Simulation summary

N12 gives the Al_Pt defect in L12 SnPt3 [Pm-3m] (substituted fraction x = 1/24) a substitution energy of -0.42 eV.
HSE gives a (100)-oriented film of Ru-Al compound RuAl8 (roughly 13 Å in thickness, corresponding to a {110} face of the cubic parent) a workfunction of 3.87 eV.